Calculated properties

BP4S3Br3 (P2_1/m, No. 11) | r²SCAN+rVV10 | elastic constant C11 20.1 GPa | elastic constant C12 5.4 GPa | elastic constant C13 7.0 GPa | elastic constant C22 23.2 GPa | elastic constant C23 6.4 GPa | elastic constant C33 37.5 GPa
FeNi9Al2 (P4/mmm) | r2SCAN meta-GGA | K_0 205 GPa